At the hybrid DFT (HSE06) level, CsKPbBr4 [I4mm] shows a theoretical energy band gap of 2.87 eV.
At the r2SCAN+rVV10 level, dichromium trisulfide [R-3m] shows a volume of 18.8 Å3/atom.
At the DFT (r2SCAN) level, Na2ScPaS4 [P2/m] shows a density of states at the Fermi level of 0.40 per eV per atom.
At the DFT (r2SCAN) level, LaRhGe2 [Cmcm] shows a product of resistivity and electron mean free path along the least favourable axis of 45.5 ×10⁻¹⁶ Ω m².
At the DFT (r2SCAN) level, CoIr [Cm] shows a Fermi-level density of states g(E_F) in the presence of SOC of 0.91 per eV per atom and a cohesive energy E_c including the spin-orbit interaction of 5.49 eV per atom.
According to DFT (r2SCAN), Hf3Zn2In [P4/mmm] has a closest Hf–Zn contact distance of 2.85 Å and a nearest-neighbour spacing d(In–In) of 3.05 Å.
At the DFT (r2SCAN) level, CrCo2Zn [P4/mmm] shows a magnetization M of 0.00 μ_B/atom.
At the r2SCAN+rVV10 level, orthorhombic caesium calcium iodide shows a formation energy from the elements of -1.84 eV per atom.
At the DFT (r2SCAN) level, La2Pd3CuZn4 [P-4m2] shows a width of the hyperbolic region of 0.00 eV and an average imaginary part of the interband relative permittivity (800–2500 nm) of 40.
At the DFT (r2SCAN) level, W4Al11 [P-1] shows a ħω_p of 2.59 eV, an RMS Fermi velocity of 3.62 ×10⁵ m/s, a resistivity–mean free path product (ρλ) of 29.5 ×10⁻¹⁶ Ω m², a minimum plasma frequency of 1.83 eV, a maximum plasma frequency of 3.04 eV and a product of resistivity and electron mean free path along the most favourable axis of 23.3 ×10⁻¹⁶ Ω m².
According to DFT (r2SCAN), CaPdAlGe2 [I-4m2] has a zz component of the Ge electric-field-gradient tensor in its principal axis system of 6.36 ×10²¹ V/m², a (V_xx − V_yy)/V_zz at the Ge site of 0.11, a magnitude of C_Q(Ge) of 30.1 MHz and a max. NQR freq. (Ge) of 5.02 MHz.
According to r2SCAN+U, WPO5 [P212121] has an electron effective mass along a of 4.2 m_e, an electron m* (∥ c) of 11 m_e and an electron m* (∥ b) of 11 m_e.
At the r2SCAN+rVV10 level, Cr4TiTe8 [P-3m1] shows a volume of 25.4 Å3/atom.
According to r2SCAN+rVV10, Ba3Pt [Cmmm] has a closest Ba–Pt contact distance of 3.07 Å.
According to r2SCAN+rVV10, Sn3S2Cl2 [C2/m] has a volume of 26.8 Å3/atom.
According to DFT (r2SCAN), Th5Pb3 [P6_3/mcm] has a CIELAB lightness L* of 79, a CIELAB a* (+ red, − green) of 0.00, a b* value of 3 and a CIELAB chroma of 3.
According to DFT (r2SCAN), Na3U3TaN8 [R-3m] has a conduction-band effective mass parallel to the ab plane of 14 m_e.
According to DFT (r2SCAN), SrZn2WN4 [I-42m] has a theoretical direct band gap of 2.38 eV and a theoretical E_g^SOC of 2.10 eV.
According to DFT (r2SCAN), Ho5YN6 [C2/m] has an average QTAIM atomic volume of Ho of 13.6 Å^3, an average QTAIM atomic volume of Y of 12.8 Å^3 and an average QTAIM atomic volume of N of 15.3 Å^3.
At the r2SCAN + SOC level, Al2Te5 [C2/m] shows a r2SCAN E_g w/ SOC of 1.16 eV.
According to hybrid DFT (HSE06), Rb2YOsO6 [Fm-3m] has a theoretical energy band gap of 0.86 eV.
According to r2SCAN+rVV10, Nb3I7Br [Cm] has a magnetization M of 0.00 μ_B/atom.
According to DFT (r2SCAN), Ba2SrHf2O7 [I4/mmm] has a m_h* (ab plane) of 4.5 m_e and a hole effective mass along c of 2.6 m_e.
According to DFT (r2SCAN), Fe3NiP2 [Pmc2_1] has a number of electrons in occupied 3d states per Fe atom of 6.9, a centre of gravity of the occupied Fe 3d states with respect to the Fermi energy of -2.34 eV, a number of electrons in occupied 3d states per Ni atom of 8.8, a centre of gravity of the occupied Ni 3d states with respect to the Fermi energy of -2.20 eV, a number of electrons in occupied 3p states per P atom of 3.7 and a centre of gravity of the occupied P 3p states with respect to the Fermi energy of -5.62 eV.
At the r2SCAN+rVV10 level, CsPuH2Br8 [P-1] shows a size of the spin moment per plutonium atom with spin-orbit interaction included of 3.24 μB.
At the r2SCAN+rVV10 level, TiNb2Te6 [C2/m] shows a single-crystal elastic constant C11 of 34.2 GPa, a single-crystal elastic constant C12 of 17.7 GPa, a single-crystal elastic constant C13 of 15.3 GPa, a single-crystal elastic constant C22 of 91.5 GPa, a single-crystal elastic constant C23 of 12.3 GPa and a single-crystal elastic constant C33 of 83.3 GPa.
At the DFT (r2SCAN) level, La3Ni4Sn4 [Immm] shows an ε_2^inter(3 eV) of 9.6 and an ε_2^inter(5 eV) of 8.5.
According to r2SCAN+U, RaV2F6 [P-31m] has a formation energy from the elements of -3.35 eV per atom.
According to DFT (r2SCAN), Y2O3 [Pbca] has a closest Y–O contact distance of 2.22 Å.
At the DFT (r2SCAN) level, La3Ga11 [Immm] shows a density of states at the Fermi level of 0.27 per eV per atom.
According to r2SCAN+rVV10, Ag2ZnBr4 [I-42m] has a closest Zn–Br contact distance of 2.42 Å and a closest Ag–Br contact distance of 2.68 Å.
According to DFT (r2SCAN), magnesium gallium sulfide [I-4] has an electron DOS mass m_de of 0.30 m_e, an effective density of states in the conduction band at 300 K of 4.1e+18 cm⁻³, an energy difference between the first and second conduction bands of 0.43 eV, an effective mass of holes of 1.6 m_e, a valence-band density-of-states effective mass of 3.0 m_e and a hole effective density of states (Nv) at 300 K of 1.3e+20 cm⁻³.